DFT results

Ag1 S2 Y4 (Cmcm, No. 63)
functional: r2SCAN
average atomic basin volume of yttrium from Bader analysis: 18.5 Å³
average atomic basin volume of silver from Bader analysis: 40.5 Å³
average atomic basin volume of sulfur from Bader analysis: 27.4 Å³

C3 Ti5 Zn2 (R-3m, No. 166)
functional: r2SCAN
average atomic basin volume of titanium from Bader analysis: 9.6 Å³
average atomic basin volume of zinc from Bader analysis: 21.7 Å³
average atomic basin volume of carbon from Bader analysis: 12.9 Å³